Relaxed structures from a DFT study of HNMe2 adsorbed on bare RuO2(110)

They can include metastable forms and reference structures, such as a clean host or a free molecule. Learned potentials proposed many of the starting structures, and made any amorphous part.

A slab (C2H7NO72Ru36, net moment 4.3 μB), relaxed in rev-vdW-DF2 with the first 36 atoms held:
118
Lattice="11.316 0 0 -4.1882 10.5124 0 0 0 30.168" pbc="T T F"
O 0 0 5.028
O 8.732 1.752 5.028
O 6.148 3.503 5.028
O 3.564 5.256 5.028
O 0.981 7.008 5.028
O -1.603 8.76 5.028
O 2.38 0.729 6.264
Ru 4.365 0.876 6.264
Ru 10.023 0.876 6.264
O 6.351 1.023 6.264
O -0.203 2.481 6.264
Ru 1.782 2.628 6.264
Ru 7.439 2.628 6.264
O 3.768 2.775 6.264
O 8.528 4.234 6.264
Ru -0.802 4.38 6.264
Ru 4.856 4.38 6.264
O 1.184 4.526 6.264
O 5.944 5.985 6.264
Ru 2.273 6.132 6.264
Ru 7.93 6.132 6.264
O -1.4 6.279 6.264
O 3.361 7.737 6.264
Ru -0.312 7.884 6.264
Ru 5.346 7.884 6.264
O 7.331 8.031 6.264
O 0.777 9.489 6.264
Ru -2.895 9.636 6.264
Ru 2.762 9.636 6.264
O 4.747 9.783 6.264
O 0 0 7.499
O 8.732 1.752 7.499
O 6.148 3.503 7.499
O 3.564 5.256 7.499
O 0.981 7.008 7.499
O -1.603 8.76 7.499
O 4.368 0.878 8.157
O 1.786 2.631 8.156
O -0.801 4.382 8.16
O 7.932 6.135 8.158
O 5.348 7.886 8.16
O 2.764 9.641 8.157
Ru 5.661 0.002 9.373
O 1.981 0.143 9.426
O 6.755 1.615 9.434
Ru 3.076 1.755 9.373
O -0.6 1.892 9.426
O 4.169 3.368 9.434
Ru 0.493 3.504 9.368
O 8.128 3.645 9.427
O 1.584 5.12 9.433
Ru 9.212 5.264 9.378
O 5.546 5.396 9.427
O -1 6.87 9.432
Ru 6.65 7.001 9.378
O 2.96 7.151 9.426
O 7.733 8.621 9.432
Ru -1.602 8.763 9.448
Ru 4.054 8.763 9.368
O 0.38 8.902 9.426
O 5.151 10.374 9.433
Ru 0.003 0.001 9.464
Ru 8.735 1.754 9.455
Ru 6.149 3.505 9.461
Ru 3.565 5.26 9.455
Ru 0.98 7.011 9.464
O 4.37 0.881 10.599
O 1.784 2.627 10.604
O -0.802 4.381 10.584
O 7.921 6.119 10.619
O 5.348 7.884 10.584
O 2.761 9.638 10.604
O 0.001 0.018 11.399
O 8.746 1.76 11.389
O 6.154 3.513 11.393
O 3.567 5.272 11.389
O 0.998 7.016 11.399
O -1.594 8.776 11.376
Ru 4.377 0.892 12.471
Ru 1.793 2.636 12.484
Ru -0.792 4.393 12.456
Ru 5.355 7.898 12.457
Ru 2.765 9.65 12.484
O 2.413 0.753 12.635
O 6.347 1.015 12.628
O -0.179 2.519 12.635
O 3.762 2.768 12.628
O 8.563 4.263 12.626
O 1.176 4.512 12.621
O 5.961 6.028 12.627
Ru 7.941 6.148 12.568
O -1.397 6.271 12.583
O 3.387 7.774 12.636
O 7.324 8.03 12.585
O 0.787 9.528 12.635
O 4.737 9.77 12.621
Ru 10.03 0.89 12.702
Ru 7.463 2.641 12.694
Ru 4.86 4.406 12.695
Ru 2.283 6.143 12.701
Ru -0.331 7.914 12.693
Ru -2.861 9.63 12.694
O 8.736 1.754 13.824
O 6.173 3.541 13.78
O 3.565 5.261 13.824
O 0.974 7.021 13.759
O -4.174 10.511 13.759
O -1.643 8.703 13.907
N 8.107 6.384 14.722
H -2.624 7.246 14.726
H -1.465 5.21 14.965
H 6.377 7.575 14.977
H 8.306 4.366 15.334
H 6.159 5.826 15.34
C 8.852 5.314 15.417
C 6.84 6.682 15.423
H 8.99 5.572 16.479
H 7.035 6.9 16.486

A slab (C2H7NO72Ru36, net moment 7.9 μB), relaxed in vdW-DF2 with the first 36 atoms held:
118
Lattice="11.6063 0 0 -4.2956 10.7821 0 0 0 30.942" pbc="T T F"
O 0 0 5.157
O 8.956 1.797 5.157
O 6.306 3.593 5.157
O 3.655 5.391 5.157
O 1.006 7.188 5.157
O -1.644 8.985 5.157
O 2.441 0.748 6.425
Ru 4.477 0.898 6.425
Ru 10.28 0.898 6.425
O 6.514 1.049 6.425
O -0.208 2.545 6.425
Ru 1.828 2.695 6.425
Ru 7.63 2.695 6.425
O 3.865 2.846 6.425
O 8.747 4.342 6.425
Ru -0.822 4.493 6.425
Ru 4.981 4.493 6.425
O 1.214 4.642 6.425
O 6.097 6.139 6.425
Ru 2.331 6.29 6.425
Ru 8.134 6.29 6.425
O -1.436 6.44 6.425
O 3.447 7.936 6.425
Ru -0.32 8.086 6.425
Ru 5.483 8.086 6.425
O 7.519 8.237 6.425
O 0.797 9.732 6.425
Ru -2.969 9.883 6.425
Ru 2.833 9.883 6.425
O 4.869 10.034 6.425
O 0 0 7.691
O 8.956 1.797 7.691
O 6.306 3.593 7.691
O 3.655 5.391 7.691
O 1.006 7.188 7.691
O -1.644 8.985 7.691
O 4.479 0.9 8.368
O 1.831 2.696 8.367
O -0.823 4.496 8.37
O 8.135 6.292 8.371
O 5.487 8.087 8.37
O 2.833 9.886 8.366
Ru 5.804 0.002 9.62
Ru 3.154 1.798 9.62
Ru 0.504 3.595 9.612
Ru 9.447 5.401 9.628
Ru 6.823 7.18 9.628
Ru 4.159 8.987 9.612
Ru 0.001 0.002 9.7
O 2.034 0.148 9.673
O 6.924 1.652 9.675
Ru 8.958 1.799 9.7
O -0.615 1.945 9.668
O 4.273 3.45 9.675
Ru 6.307 3.595 9.701
O 8.338 3.742 9.672
O 1.624 5.246 9.672
Ru 3.657 5.393 9.7
O 5.692 5.537 9.672
O -1.029 7.045 9.678
Ru 1.007 7.189 9.701
O 3.04 7.336 9.668
O 7.932 8.839 9.677
Ru -1.643 8.988 9.703
O 0.39 9.132 9.673
O 5.279 10.638 9.672
O 4.48 0.9 10.886
O 1.83 2.696 10.886
O -0.824 4.494 10.868
O 8.128 6.281 10.912
O 5.485 8.085 10.867
O 2.833 9.886 10.886
O 0.002 0.011 11.68
O 8.962 1.802 11.68
O 6.309 3.599 11.68
O 3.659 5.398 11.681
O 1.015 7.194 11.681
O -1.638 8.995 11.683
Ru 4.483 0.905 12.803
Ru 1.835 2.7 12.807
Ru -0.815 4.495 12.779
Ru 5.483 8.095 12.778
Ru 2.834 9.892 12.807
Ru 8.141 6.301 12.912
O -1.43 6.416 12.946
O 7.496 8.235 12.943
O 2.465 0.774 12.979
Ru 10.284 0.905 13.039
O 6.501 1.035 12.975
O -0.187 2.575 12.973
Ru 7.641 2.706 13.028
O 3.856 2.828 12.975
O 8.778 4.367 12.967
Ru 4.987 4.505 13.029
O 1.202 4.623 12.967
O 6.109 6.177 12.969
Ru 2.336 6.294 13.039
O 3.467 7.967 12.973
Ru -0.312 8.088 13.026
O 0.812 9.764 12.979
Ru -2.971 9.891 13.025
O 4.855 10.015 12.966
O 0.001 0.004 14.16
O 8.959 1.801 14.162
O 6.327 3.626 14.16
O 3.659 5.395 14.163
O 1.01 7.191 14.16
O -1.667 8.952 14.173
N 8.286 6.516 15.152
H -2.723 7.351 15.185
H -1.614 5.279 15.422
H 6.573 7.745 15.414
H 8.43 4.486 15.759
H 6.311 6.011 15.752
C 9.002 5.406 15.86
C 7.003 6.845 15.854
H 9.125 5.653 16.918
H 7.194 7.04 16.912
